We ran DFT-PBEsol on a MoTa$_2$Ti(010) slab in Immm, orthorhombic (4.6 Å thin film) and found that its surface energy per unit area is 2.50 J m-2.
When an Al$_6$NiCo$_5$(100) slab in P2/m, monoclinic (12.0 Å thin film) is calculated with DFT-PBEsol, the surface energy per unit area is 2.24 J m-2.
When an InZnMg$_3$(110) slab in C2/m, monoclinic (8.1 Å thin film) is calculated with PBEsol+D3(BJ) (remark: doubtful: it includes the strain energy of another functional's geometry), the surface energy per unit area is 1.12 J m-2.
When a Zn$_2$IrGe(0001) slab in P6$_3$/mmc, hexagonal (12.3 Å thin film) is calculated with DFT-PBEsol, the surface energy per unit area is 1.24 J m-2.
When an AlIn$_4$P$_4$Sb(010) slab in Imm2, orthorhombic (8.4 Å thin film) is calculated with PET-OMat-S (machine-learned potential), the surface energy per unit area is 0.51 J m-2.
When a Sn$_2$BaGe$_2$(100) slab in I4/mmm, tetragonal (9.8 Å thin film) is calculated with mBEEF (remark: doubtful: it includes the strain energy of another functional's geometry), the surface energy per unit area is 0.39 J m-2.
We ran DFT-HSE06 on a ZrZn$_2$Ge$_2$(001) slab in Cmcm, orthorhombic (3.8 Å thin film) (remark: doubtful: it includes the strain energy of another functional's geometry) and found that its surface energy per unit area is 1.21 J m-2.
We ran HISS on a PdRh$_2$La$_2$(100) slab in P4/mbm, tetragonal (11.0 Å thin film) (remark: doubtful: it includes the strain energy of another functional's geometry) and found that its surface energy per unit area is 1.01 J m-2.
When a GaNiTlF$_6$(11$\bar{2}$0) slab in P312, trigonal (5.2 Å thin film) is calculated with DFT-HSE06, the surface energy per unit area is 0.38 J m-2.
We ran DFT-PBEsol on a Pd$_3$Pt$_2$Fe$_4$(100) slab in C2/m, monoclinic (4.0 Å thin film) and found that its surface energy per unit area is 2.32 J m-2.
When a Fe$_2$YGeP(100) slab in I4mm, tetragonal (7.7 Å thin film) is calculated with DFT-r2SCAN (remark: doubtful), the surface energy per unit area is 1.63 J m-2.
We ran optPBE-vdW on a Ga$_3$Co$_7$(110) slab in C2/m, monoclinic (7.6 Å thin film) (remark: doubtful: it includes the strain energy of another functional's geometry) and found that its surface energy per unit area is 2.06 J m-2.